DFT results

When Sb2O3F3 (R32) is calculated with r2SCAN, for the best-conducting or the mean polarisation, the photon energy for an interband contribution of 1 to the imaginary permittivity (light polarized along the best-conducting direction or polarization-averaged) is 3.90 eV and the lowest plasmon excitation energy (polarization-averaged or polarized along the best-conducting direction) is 2.14 eV.
When Ca4YN3 (calcium yttrium nitride) (R-3m) is calculated with r2SCAN, for the best-conducting or the mean polarisation, the photon energy for an interband contribution of 1 to the imaginary permittivity (light polarized along the best-conducting direction or polarization-averaged) is 1.98 eV and the lowest plasmon excitation energy (polarization-averaged or polarized along the best-conducting direction) is 1.29 eV.
When Nb4N5 (niobium nitride) (I4/m) is calculated with r2SCAN, for the best-conducting or the mean polarisation, the photon energy for an interband contribution of 1 to the imaginary permittivity (light polarized along the best-conducting direction or polarization-averaged) is 0.62 eV.
When ReB (rhenium boride) (P-6m2) is calculated with r2SCAN, for the best-conducting or the mean polarisation, the photon energy for an interband contribution of 1 to the imaginary permittivity (light polarized along the best-conducting direction or polarization-averaged) is 0.44 eV.
When Sc2YON2 (P3m1) is calculated with r2SCAN, for the best-conducting or the mean polarisation, the photon energy for an interband contribution of 1 to the imaginary permittivity (light polarized along the best-conducting direction or polarization-averaged) is 0.40 eV and the lowest plasmon excitation energy (polarization-averaged or polarized along the best-conducting direction) is 2.14 eV.
When TlB4N4 (P2/m) is calculated with r2SCAN+rVV10, for the best-conducting or the mean polarisation, the photon energy for an interband contribution of 1 to the imaginary permittivity (light polarized along the best-conducting direction or polarization-averaged) is 0.99 eV and the lowest plasmon excitation energy (polarization-averaged or polarized along the best-conducting direction) is 2.72 eV.
When CaZr2N3 (P-3m1) is calculated with r2SCAN, for the best-conducting or the mean polarisation, the photon energy for an interband contribution of 1 to the imaginary permittivity (light polarized along the best-conducting direction or polarization-averaged) is 0.65 eV and the lowest plasmon excitation energy (polarization-averaged or polarized along the best-conducting direction) is 1.84 eV.
We ran r2SCAN, for the best-conducting or the mean polarisation on NH4Ga4F12 (I-43m) and found that its photon energy for an interband contribution of 1 to the imaginary permittivity (light polarized along the best-conducting direction or polarization-averaged) is 9.65 eV and its lowest plasmon excitation energy (polarization-averaged or polarized along the best-conducting direction) is 2.06 eV.
We ran r2SCAN, for the best-conducting or the mean polarisation on KMo3S3 (P63/m) and found that its photon energy for an interband contribution of 1 to the imaginary permittivity (light polarized along the best-conducting direction or polarization-averaged) is 2.08 eV and its lowest plasmon excitation energy (polarization-averaged or polarized along the best-conducting direction) is 0.84 eV.
When Ba6O5 (barium oxide) (P4/mmm) is calculated with r2SCAN, for the best-conducting or the mean polarisation, the photon energy for an interband contribution of 1 to the imaginary permittivity (light polarized along the best-conducting direction or polarization-averaged) is 0.90 eV and the lowest plasmon excitation energy (polarization-averaged or polarized along the best-conducting direction) is 0.92 eV.
We ran r2SCAN, for the best-conducting or the mean polarisation on AgBr2 (silver bromide) (P4/nmm) and found that its photon energy for an interband contribution of 1 to the imaginary permittivity (light polarized along the best-conducting direction or polarization-averaged) is 3.57 eV and its lowest plasmon excitation energy (polarization-averaged or polarized along the best-conducting direction) is 2.72 eV.
When T′-PdLa2O4 (I4/mmm) is calculated with r2SCAN, for the best-conducting or the mean polarisation, the photon energy for an interband contribution of 1 to the imaginary permittivity (light polarized along the best-conducting direction or polarization-averaged) is 1.23 eV and the lowest plasmon excitation energy (polarization-averaged or polarized along the best-conducting direction) is 0.94 eV.
We ran r2SCAN, for the best-conducting or the mean polarisation on CsMo3S3 (cesium molybdenum sulfide) (P63/m) and found that its photon energy for an interband contribution of 1 to the imaginary permittivity (light polarized along the best-conducting direction or polarization-averaged) is 2.14 eV and its lowest plasmon excitation energy (polarization-averaged or polarized along the best-conducting direction) is 0.84 eV.
We ran r2SCAN, for the best-conducting or the mean polarisation on CaHf2N3 (calcium hafnium nitride) (P-3m1) and found that its photon energy for an interband contribution of 1 to the imaginary permittivity (light polarized along the best-conducting direction or polarization-averaged) is 0.61 eV and its lowest plasmon excitation energy (polarization-averaged or polarized along the best-conducting direction) is 2.01 eV.
When BaSr8La3O12 (barium strontium lanthanum oxide) (P4/mmm) is calculated with r2SCAN, for the best-conducting or the mean polarisation, the photon energy for an interband contribution of 1 to the imaginary permittivity (light polarized along the best-conducting direction or polarization-averaged) is 0.71 eV and the lowest plasmon excitation energy (polarization-averaged or polarized along the best-conducting direction) is 1.76 eV.
When NaZn2O2 (sodium zinc oxide) (I4/mmm) is calculated with r2SCAN, for the best-conducting or the mean polarisation, the photon energy for an interband contribution of 1 to the imaginary permittivity (light polarized along the best-conducting direction or polarization-averaged) is 4.30 eV and the lowest plasmon excitation energy (polarization-averaged or polarized along the best-conducting direction) is 2.22 eV.
We ran r2SCAN+rVV10, for the best-conducting or the mean polarisation on InSnS2 (indium tin sulfide) (P4/mmm) and found that its photon energy for an interband contribution of 1 to the imaginary permittivity (light polarized along the best-conducting direction or polarization-averaged) is 0.46 eV.
When NaIn2S3 (sodium indium sulfide) (P-3m1) is calculated with r2SCAN, for the best-conducting or the mean polarisation, the photon energy for an interband contribution of 1 to the imaginary permittivity (light polarized along the best-conducting direction or polarization-averaged) is 1.19 eV and the lowest plasmon excitation energy (polarization-averaged or polarized along the best-conducting direction) is 1.69 eV.
We ran r2SCAN+rVV10, for the best-conducting or the mean polarisation on HfSBr (R3m) and found that its photon energy for an interband contribution of 1 to the imaginary permittivity (light polarized along the best-conducting direction or polarization-averaged) is 1.72 eV and its lowest plasmon excitation energy (polarization-averaged or polarized along the best-conducting direction) is 0.69 eV.
When Y2BiGaO5 (yttrium bismuth gallium oxide) (P-6m2) is calculated with r2SCAN, for the best-conducting or the mean polarisation, the photon energy for an interband contribution of 1 to the imaginary permittivity (light polarized along the best-conducting direction or polarization-averaged) is 1.86 eV and the lowest plasmon excitation energy (polarization-averaged or polarized along the best-conducting direction) is 1.78 eV.
We ran r2SCAN+rVV10, for the best-conducting or the mean polarisation on TaHg2Bi2O4F4 (P21/c) and found that its photon energy for an interband contribution of 1 to the imaginary permittivity (light polarized along the best-conducting direction or polarization-averaged) is 4.18 eV and its lowest plasmon excitation energy (polarization-averaged or polarized along the best-conducting direction) is 2.09 eV.
When rock-salt InTe is calculated with r2SCAN, for the best-conducting or the mean polarisation, the photon energy for an interband contribution of 1 to the imaginary permittivity (light polarized along the best-conducting direction or polarization-averaged) is 1.68 eV and the lowest plasmon excitation energy (polarization-averaged or polarized along the best-conducting direction) is 1.60 eV.
We ran r2SCAN+rVV10, for the best-conducting or the mean polarisation on DyMg2S3 (dysprosium magnesium sulfide) (P-3m1) and found that its photon energy for an interband contribution of 1 to the imaginary permittivity (light polarized along the best-conducting direction or polarization-averaged) is 1.89 eV and its lowest plasmon excitation energy (polarization-averaged or polarized along the best-conducting direction) is 1.68 eV.
We ran r2SCAN, for the best-conducting or the mean polarisation on NbMg3N3F (R3m) and found that its photon energy for an interband contribution of 1 to the imaginary permittivity (light polarized along the best-conducting direction or polarization-averaged) is 0.87 eV.
When Ta2N3 (P-4m2) is calculated with r2SCAN+rVV10, for the best-conducting or the mean polarisation, the photon energy for an interband contribution of 1 to the imaginary permittivity (light polarized along the best-conducting direction or polarization-averaged) is 1.51 eV and the lowest plasmon excitation energy (polarization-averaged or polarized along the best-conducting direction) is 1.32 eV.
When PdAlO2 (R-3m) is calculated with r2SCAN, for the best-conducting or the mean polarisation, the photon energy for an interband contribution of 1 to the imaginary permittivity (light polarized along the best-conducting direction or polarization-averaged) is 0.55 eV.
When cubic perovskite BiBaO3 is calculated with r2SCAN, for the best-conducting or the mean polarisation, the photon energy for an interband contribution of 1 to the imaginary permittivity (light polarized along the best-conducting direction or polarization-averaged) is 2.73 eV and the lowest plasmon excitation energy (polarization-averaged or polarized along the best-conducting direction) is 1.80 eV.
We ran r2SCAN, for the best-conducting or the mean polarisation on Ba17O16 (barium oxide) (I4/m) and found that its photon energy for an interband contribution of 1 to the imaginary permittivity (light polarized along the best-conducting direction or polarization-averaged) is 4.76 eV and its lowest plasmon excitation energy (polarization-averaged or polarized along the best-conducting direction) is 1.21 eV.
When MgTaN2 (magnesium tantalum nitride) (R-3m) is calculated with r2SCAN, for the best-conducting or the mean polarisation, the photon energy for an interband contribution of 1 to the imaginary permittivity (light polarized along the best-conducting direction or polarization-averaged) is 2.68 eV and the lowest plasmon excitation energy (polarization-averaged or polarized along the best-conducting direction) is 2.23 eV.
We ran r2SCAN, for the best-conducting or the mean polarisation on Li2Na4GeSbS2 (Pm) and found that its photon energy for an interband contribution of 1 to the imaginary permittivity (light polarized along the best-conducting direction or polarization-averaged) is 1.22 eV and its lowest plasmon excitation energy (polarization-averaged or polarized along the best-conducting direction) is 0.68 eV.
When Ga8ON7 (P3m1) is calculated with r2SCAN, for the best-conducting or the mean polarisation, the photon energy for an interband contribution of 1 to the imaginary permittivity (light polarized along the best-conducting direction or polarization-averaged) is 0.55 eV and the lowest plasmon excitation energy (polarization-averaged or polarized along the best-conducting direction) is 1.36 eV.